Crystal & Symmetry & Case & Theory & Remark & Result & experiment \\
\hline
CuPt-type Ga₂AsSb & - & - & DFT (r2SCAN) & - & calculated E_g 0.00 eV & GaAs0.5Sb0.5 (alloy, F-43m): band gap 0.81 eV \\
In3GaPSb3 & Pmm2 & neutral Ga-on-Sb antisite (site 2 of 3), 32-atom cell, from the pure elements & MACE-MPA-0 (machine-learned potential) & - & defect formation enthalpy ΔH_f 0.65 eV & - \\
WMo6C7 & P-6m2 & V substituting for Mo (site 1 of 3), 5.56% V & SCAN & - & N(E) within ~0.4 eV of E_F 0.231 states/eV per atom & - \\
tetragonal Hf₂GeSiO₈ & #82 & neutral Hf-site vacancy (V_{Hf}) (site 1 of 2), 24-atom host supercell & DFT-PBE & - & average displacement of first-nearest-neighbor atoms away from the defect site 0.202 angstrom; largest host-atom relaxation distance 0.458 angstrom & - \\
orthorhombic Ga₃P₂As & #44 & - & DFT (LDA) & - & volume 20.8 Å^3/atom & - \\
AlB2-type ZrB2 & P6/mmm & (11-20) surface, 6.3 Å film & DFT (r2SCAN) & - & surface formation energy 3.50 J m⁻² & - \\
HgMgZn4S4Se2 & Cm & - & PW91 & doubtful: it includes the strain energy of another functional's geometry & enthalpy of formation -0.75 eV/atom & - \\
Sn3S2Se4 & - & sheet & SCAN & - & valence band maximum below the vacuum level 6.45 eV & - \\
Mo₂Se₂STe & - & sheet & DFT-PBEsol & - & average nearest-neighbor distance ⟨d_NN⟩ 2.485 angstrom; geometric thickness (center to center of the outermost atoms) 3.523 angstrom; a-axis length 3.292 angstrom; unit-cell parameter b 5.688 angstrom; average distance from S to its 3 nearest neighbors 2.399 angstrom; average distance from Se to its 3 nearest neighbors 2.520 angstrom & - \\
orthorhombic SnGe₂SiO₈ & #47 & - & DFT (r2SCAN) & doubtful: it includes the strain energy of another functional's geometry & enthalpy of mixing ΔH_mix from the Pmmm end members Ge₃SiO₈ and Sn₃SiO₈ 65.29 meV atom⁻¹ & - \\
Pd5Pt3Ge4Si4 & Pm & - & DFT-PBE & - & N(E) within ~0.4 eV of E_F 0.275 states/eV per atom & - \\
rhombohedral CdInAlO₄ & #160 & (112̄0) face, 5.0 Å slab & DFT-PBE & - & CBM depth below vacuum 4.68 eV & - \\
trigonal Mg₃P₂ & #164 & (112̄0) face, 12.4 Å slab & DFT-PBEsol & - & CBM depth below vacuum 3.39 eV & - \\
tetragonal Co₂HfSi₂ & #139 & (100) face, 3.7 Å slab & MACE-MPA-0 (machine-learned potential) & - & surface formation energy 2.35 J m⁻² & - \\
rhombohedral RuCoAl₄ & #166 & (112̄0) face, 8.1 Å slab & DFT-PBEsol & - & N(E) within ~0.2 eV of E_F 0.621 states/eV per atom & - \\
tetragonal MgCuO₂ & #141 & (001) face, 9.1 Å slab & DFT (LDA) & - & vacuum work function 4.87 eV & - \\
MgO & F-43m & (110) surface, 6.5 Å film & HSE06+D3(BJ) & - & calculated min. direct gap 4.627 eV & bulk MgO (magnesia, Fm-3m): band gap 7.8 eV \\
orthorhombic NaH₂N & - & - & DFT (r2SCAN) & - & enthalpy of formation -0.41 eV/atom & formation enthalpy -123.84 kJ/mol (298 K) \\
cubic Tl₃VSe₄ & #217 & Se-site P (P_{Se}), 12.5% P-doped & DFT-PBEsol & - & a-axis length 7.576 angstrom; mean separation between the doped site and its nearest neighbour (NN) 2.251 angstrom; ΔV_atom/V_atom -2.895 % & - \\
SbInSe₂Te & - & sheet & DFT (LDA) & doubtful & valence band maximum below the vacuum level 4.92 eV & - \\
rutile VO2 & P42/mnm & (001) surface, 5.7 Å film & DFT (r2SCAN) & - & N(E) within ~0.2 eV of E_F 0.391 states/eV per atom; spin polarisation of the electronic states near the Fermi level 100 %; largest local spin magnetic moment μ_spin 1.171 Bohr magnetons & - \\
monoclinic Sn₂GeC₃Si₄ & #8 & - & DFT (LDA) & - & volume 15.9 Å^3/atom & - \\
tetragonal Li₂ClBr & #123 & neutral native Li interstitial (Liᵢ), 32-atom host supercell & PBE+D3(BJ) & - & net spin magnetisation per cell 0.998 Bohr magnetons; largest local spin magnetic moment μ_spin 0.074 Bohr magnetons & - \\
Te & Pm-3m & neutral O interstitial, 32-atom cell & DFT-PBEsol & - & largest host-atom relaxation distance 0.238 angstrom & - \\